First-principles data

When CH3 adsorbed on Al-terminated Al3Ti(110) precovered with 8.6 Br per nm² (1.4 nm² cell) is calculated with rev-vdW-DF2 (remark: the surface itself rearranges; the layer has a lower arrangement that the search missed; may include a further rebuilding of the surface), the minimum adsorbate–surface C–Al distance is 2.01 Å and the intra-adsorbate C–H bond length is 1.10 Å.

We ran r2SCAN ΔSCF on r2SCAN+rVV10 geometries on a Si atom (in C4H12NSi; bonded to 2 H and N, and to N of the surface) of the adsorbed product of the step N-H* + SiH2(NEt2)2 → N-SiH2(NEt2)* + HNEt2 on NH/TiN(111) (1 ML, bulk-continuation N sites) (coverage = 1.08/nm2) (remark: not checked against measurements; an idealized termination; the product may have lower forms; the hole is probably overscreened in this small cell) and found that its core-level Si 2p3/2 binding-energy shift (relative to Si bonded to 2 H and 2 N in gaseous SiH2(NEt2)2, after adding the adsorbate-free surface's work function) is -2.44 eV and its final-state (screening) part of the Si 2p3/2 shift (relative to Si bonded to 2 H and 2 N in gaseous SiH2(NEt2)2, after adding the adsorbate-free surface's work function) is -1.89 eV.

We ran RPBE//r2SCAN+rVV10 on the reaction 1/2 H2(g) → H(surface) on initially clean Au(100) after adsorption of 8.9 H atoms per nm² (1.34 nm² supercell) (remark: r2SCAN+rVV10 missed its lab check) and found that its avg. reaction energy, zero to current coverage is 0.27 eV and its ΔEr averaged over the coverage interval starting at 5.9 nm⁻² and ending at this coverage is 0.37 eV.

When the product complex of the gas-phase ligand exchange WOF4 + TiCl4 → WOClF3 + TiCl3F (singlet) is calculated with ωB97M-V//ωB97X-D3(BJ) (remark: not checked against measurements), the enthalpy at 298 K with respect to the infinitely separated reactants is -38.3 kJ mol⁻¹.

We ran TASK on V_O–N complex near the a-SiO2/a-InGaZnO4 interface, model 2 (1.3 Å from interface 2 on the amorphous InGaZnO4 side) (remark: one site in one model; shallow levels aren't counted; the defect moves or rebonds away from this site; includes a wider rearrangement of the stack; a more oxidized form may be more stable) and found that its preferred charge state for a Fermi level at the valence band top of amorphous InGaZnO4 is 5 e.

When an O atom (bonded to C and Ti; one of 2 alike) of intact adsorbed Ti(OiPr)4 on pristine (0001) facet of β-phase Si3N4 (coverage = 0.67/nm2) is calculated with HSE06 ΔSCF on r2SCAN+rVV10 geometries (remark: its lab check passed, but had no case like this; the surface is metastable, as it has a lower form), the binding energy Eb of the oxygen 1s level with respect to the vacuum level of the surface without adsorbates (calibrated to one measured line) is 537.05 eV.

We ran r2SCAN ΔSCF on the Ge_Al–Zr_Al complex in alpha-aluminium oxide (charge -2, atom: Al with 3 O at 1.79 Å, 2.5 Å from the defect) (remark: such values missed their lab check, which had only other elements) and found that its Al 2p BE shift vs. pristine crystal is -1.26 eV, its initial-state component of the aluminum 2p XPS chemical shift, referenced to the defect-free host is -0.77 eV and its final-state relaxation contribution to the Al 2p BE shift from the perfect-lattice value is -0.49 eV.

When the reaction Si-O + HF → Si-F + H-O of one molecule with one Si-O bond in amorphous Na2Si2O5 (at one 1.67 Å bond picked as typical, with the attacked Si bonded to 4 O, and the leaving O to 2 Si at an angle of 128° to the bond) is calculated with transition-state theory on r2SCAN+rVV10 (remark: not checked against measurements; a learned potential made the glass; other bonds change too; the search is unsure in glasses with a metal; the highest of 2 saddles; includes the molecule's move from another atom, where it may react more easily; rough, as the saddle's unstable mode wasn't resolved; no tunnelling or back reaction), the log₁₀ k (k in s⁻¹, from the reactant complex, 400 °C) is 0.2 and the log₁₀ k (k in s⁻¹, from the reactant complex, 900 °C) is 5.6.

We ran PBEsol ΔSCF on r2SCAN+rVV10 geometries on a surface O atom (bonded to H and Zr; accepting an H bond from N, accepting an H bond from O; 0.4 Å above the adsorbate-free surface's top heavy atom) beside intact adsorbed NH3 on (-111)-oriented monoclinic ZrO2 after surface hydroxylation (4.5 × 10¹⁴ OH/cm² in bridging sites) (coverage = 0.75/nm2) (remark: its lab check passed, but had no case like this; a bond of the surface opens) and found that its binding energy Eb of the oxygen 1s level with respect to the vacuum level of the surface without adsorbates (calibrated to one measured line) is 535.58 eV and its O 1s relative binding energy (substrate line set to zero) is 0.75 eV.

We ran TASK on r2SCAN geometries on InGaZnO4:Pb (R3m, 11.1% substitution on the Ga site, [Pb] = 1.4×10²¹ cm⁻³) (host crystal with unmixed Ga and Zn layers at its undoped r2SCAN lattice constants, regularly spaced neutral dopants, without spin-orbit effects) (remark: not checked against measurements; the conduction band edge is ill-defined) and found that its energy shift upon doping of the lowest majority-spin level of the split conduction band minimum is -1.423 eV, its spectral weight of the lowest majority-spin level of the split conduction band minimum is 44 %, its majority-spin energy shift due to doping of the second-lowest-lying level of the split conduction band bottom is 0.630 eV and its second-lowest split CB-edge level spectral weight, majority spin is 55 %.

We ran HSE06 on r2SCAN+rVV10 geometries on polar orthorhombic (Pca21) ZrO2 with Sc on 9.38% of the cation sites and V on 9.38% of the cation sites (stress-free, one quasi-random Zr26Sc3V3O64 cell, lowest unconstrained path found for polarization reversal in 32 formula units) (remark: not checked against measurements) and found that its polarization reversal barrier is 4.4 meV per formula unit.

We ran r2SCAN molecular dynamics on the N primary knock-on atom (PKA) in boron nitride (F-43m) (184-atom cell, T = 0 K, struck atom bound to 4 B atoms, initial momentum tilted about 3° from [111] and 68° from the direction of a bonding partner, B atom 4.7 Å forward along the recoil axis at a lateral offset of 0.2 Å) and found that its peak kinetic energy of any non-PKA atom (32.6 eV recoil) is 2.7 eV and its peak kinetic energy of any non-PKA atom (35.7 eV recoil) is 2.0 eV.

When an O atom (bonded to 2 Si at 1.61 Å with an angle of 173°; 3.1 Å from the defect's centre; 2.5 Å into the amorphous SiO2 from the interface at the Ga face (0001) of GaN) at a Ga dangling bond (backed by three N) with added F (charge 0; at the interface at the Ga face (0001) of GaN) in a stack of polar-oriented GaN with SiO2 overlayers is calculated with r2SCAN ΔSCF on HSE06 geometries (remark: atoms' shifts narrowly missed their lab check; one small model of the interface), the core-level shift (CLS) of O 1s from its mean binding energy inside the pristine (defect-free) amorphous SiO2 is -0.68 eV.

We ran GGA-PBEsol on wurtzite AlN co-doped with 25% Mg and 25% Hf on the cation sublattice, with the dopants filling adjacent basal planes one after another (Al24Mg12Hf12N48 cell relaxed to zero stress, P reversal in 48 f.u., lowest-energy path obtained with no constraints imposed) (remark: not checked against measurements; its saddle is one of uniform reversal) and found that its polarization reversal barrier is 35.8 meV per formula unit.

When MgZnO2 (Pmc21) with 6.25% of the Mg sites occupied by Mo (1.3×10²¹ cm⁻³) (ordered alloy, periodic array of neutral dopants, at the undoped r2SCAN lattice, site symmetry 1, no spin-orbit coupling) is calculated with TASK on r2SCAN geometries (remark: not checked against measurements; another form is close in energy, and other methods may prefer it; its carriers are neither clearly free nor bound), the theoretical mean E − E_VBM of the lowest majority-spin Mo d level in the gap is 2.49 eV, the theoretical bottom of the lowest majority-spin Mo d level in the gap (above the valence band edge) is 2.48 eV, the theoretical maximum energy of the lowest majority-spin Mo d band in the gap relative to the valence band maximum is 2.49 eV, the percentage occupation of the lowest majority-spin Mo d-derived level in the band gap is 100 % and the share on Mo of the lowest majority-spin Mo d level in the gap is 79 %.

We ran HSE06 on r2SCAN geometries on an In atom (with a share of the trapped electrons; neighbours O at 2.20, 2.22, 2.26, 2.30 and 2.43 Å; nearest metal Ga at 2.76 Å; 2.92 Å from the defect) at interstitial H (charge -1; as a hydroxyl; nearest metals Ga at 2.4 Å, Zn at 2.4 Å, Ga at 2.5 Å, Ga at 2.5 Å and In at 2.8 Å) in amorphous In-Ga-Zn oxide (In:Ga:Zn = 1:4:1) (remark: such values missed their lab check, which had only other elements; a learned potential made the glass; metals trap two of the electrons, and in HSE06 such forms are almost never as stable as charge +1) and found that its indium-115 quadrupolar coupling C_Q is -255 MHz and its electric field gradient asymmetry parameter is 0.51.

We ran ωB97M-V//ωB97X-D3(BJ) on the gas-phase dissociative electron attachment e⁻ + NbF4(NHtBu) → NbF4⁻ + NHtBu (remark: not checked against measurements) and found that its thermochemical onset at 0 K is 1.61 eV.

We ran r2SCAN meta-GGA on a Zn atom (bonded to 4 O; 3.35 Å from the defect) at an O vacancy holding one H (charge +1; as H on metal; the missing O was bonded to 3 In; nearest metals In at 2.1 Å, In at 2.2 Å, In at 2.6 Å, Ga at 2.7 Å and Ga at 3.2 Å) in amorphous In-Ga-Zn oxide (In:Ga:Zn = 2:1:3) (remark: such values missed their lab check; a learned potential made the glass) and found that its ⁶⁷Zn NQCC (C_Q) is 22.7 MHz and its electric field gradient asymmetry parameter is 0.73.

When the Li_Ga–Zn_Ga complex in beta-gallia (C2/m) (most stable configuration of each charge state) is calculated with DD-r2SCAN (remark: not checked against measurements), the lowest of the three principal elastic dipole components, charge -1, Fermi level pinned to the VBM (positive = lattice dilation) is 0.7 eV, the P2 (principal elastic dipole components ordered P1 ≤ P2 ≤ P3, positive = expansive), q = -1, EF = E_VBM is 6.6 eV and the maximum eigenvalue of the elastic dipole tensor Pij for q = -1 and EF = E_VBM (positive = expansive) is 14.6 eV.

When the decomposition of Al(CH3)3* to Al(CH3)2* + CH3* on CH3-covered Al/Rh-terminated RhAl(110) at 7.9 CH3/nm² (supercell area of 1.01 nm²) is calculated with harmonic transition-state theory on RPBE//rev-vdW-DF2 (remark: an adsorbed state may be short-lived; the barrier may be too high, as the path starts above the reactants' lowest state; the reactant is unbound in this method, so this means little), the lg(k_fwd/s⁻¹) at 200 °C is -22.7, the lg(k_fwd/s⁻¹) at 300 °C is -17.1 and the lg(k_fwd/s⁻¹) at 400 °C is -13.2.

When S in place of one Ti atom 2.2 Å below the Ti(0001) surface is calculated with BEEF-vdW on rescaled rev-vdW-DF2 geometries (remark: the same calculation in rev-vdW-DF2 missed its lab check on pure metals; magnetic, but relaxed without spin; a whole plane shifted sideways, so it may depend on the slab's size), the E_f(S_Ti) referenced to H2S(g) − H2(g) and solid Ti is -1.40 eV and the ΔE_seg (this site minus the equivalent site at 4.5 Å depth) is -0.34 eV.

When HCOO on Rh(111) in the presence of preadsorbed acac (1.9 ligands/nm²) (1.57 nm² cell, acac: acetylacetonate) is calculated with rev-vdW-DF2 (remark: this method missed its lab check on clean surfaces), the E_f [H2O(g)/CH4(g)/H2(g) reference] is 1.03 eV.

We ran RPBE on r2SCAN geometries on the point defect Sb_i in tantalum mononitride (P-6m2) (remark: not checked against measurements; it pushes an atom of N off its site) and found that its dissolution energy of Sb, referenced to bulk Sb is 13.80 eV.

We ran DD-PBE0 on HSE06 geometries on the Be_Si–H_i complex in 4H-silicon carbide (4H polytype, charge 0, spin 1/2, on the quasi-cubic site of Si, about C1 symmetry, nucleus: Be with 1 H at 1.65 Å and 3 C at 1.74 to 1.93 Å, part of the defect, 1.93 Å from the atom with the most spin) and found that its isotropic hyperfine coupling constant for ⁹Be is 3.89 MHz, its ⁹Be anisotropic hyperfine parameter b (A∥ = a + 2b) is -1.47 MHz, its ⁹Be nuclear quadrupolar coupling constant CQ is 1.97 MHz and its N↑ − N↓ in the atom's Voronoi cell is 0.043 electrons.